reaction Rh(CH2CHCHCH2)(Cp)* + O* → Rh(CH2CHCHCH2)* + cyclo[CH(O)CHCHCHCH]* on Rh(211) by r2SCAN+rVV10//rev-vdW-DF2 (remark: the same calculation in rev-vdW-DF2 missed its lab check; the path may rise further; a much lower path may exist; only an estimate, as no saddle converged; the slab's lower magnetic state isn't used) -> activation barrier from the separately adsorbed reactants 2.81 eV
the reaction RuCl4* + Si* → RuCl3* + SiCl* on Ru(0001) precovered with 11.8 Si per nm², 1.02 nm² cell by r2SCAN+rVV10//rev-vdW-DF2 (remark: the same calculation in rev-vdW-DF2 missed its lab check on clean surfaces' barriers; it may split as it lands; the layer has a lower arrangement that the search missed; the barrier may be too high, as the path starts above the reactants' lowest state; the surface itself rearranges; a lower path, on which other bonds change too, may exist; only an estimate, as no saddle converged) -> activation barrier from the separately adsorbed reactants 1.85 eV